Calculated properties

* manganese lead germanide Mn3PbGe2 (P6/mmm): PBEsol+SOC density of states within about 0.2 eV of the Fermi energy 0.480 states/eV per atom, highest spin moment of any atom 2.019 Bohr magnetons, largest orbital moment magnitude on any atom 0.020 Bohr magnetons
* Lu-Y-Mg compound LuYMg6 (P4/mmm): PET-OMAD-S (machine-learned potential) formation energy per atom -0.02 eV/atom
* ordered GaTe0.5S0.5 (R3m): PBEsol+D3 hole effective mass m_h* harmonically averaged over directions 0.245 m₀
* U-Rh-Ga compound U2Rh2Ga (P4/mbm): PBEsol+SOC (remark: doubtful) magnetization M 0.33 μB per atom
* Ag-Au-In compound AgAuIn3 (P2/m): MACE-MPA-0 (machine-learned potential) formation energy per atom -0.09 eV/atom
* hafnium zirconium molybdenum nitride HfZr2MoN4 (C2): r2SCAN formation energy per atom -1.52 eV/atom
* C16H10HgN4O2 (P-1), at 1 GPa: HSE06+D3(BJ) theoretical bandgap energy 2.55 eV
* titanium indium carbide Ti2InC (R3m): PBEsol formation energy per atom -0.74 eV/atom
* zinc silicide Zn2Si (Fm-3m): HSE06 density of states within about 0.2 eV of the Fermi energy 0.152 states/eV per atom, average Fermi velocity 11.25 10⁵ m/s
* Al5In2As4Sb3 (R3m), under uniaxial strain of +1.5% in the [0001] direction: r2SCAN lattice parameter a 4.232 Å, unit-cell parameter c 74.14 Å, ρ 4.459 g/cm3, mean NN distance 2.554 Å, d_min(Sb–first shell) 2.635 Å, maximum distance from Sb to its first-shell neighbors 2.836 Å
* Ta-W compound Ta3W2 (I4/mmm): BLYP mean atomic volume 17.9 Å3/atom
* Mn-Ni-Ga compound Mn4NiGa5 (P4/mmm), lattice parameters set to Mn4NiAl5 values: r2SCAN reflectance at 589 nm 49.20 %, RI at 589 nm 3.041, 589 nm extinction coefficient 2.760, RI at 193 nm 1.956, 193 nm extinction coefficient 2.767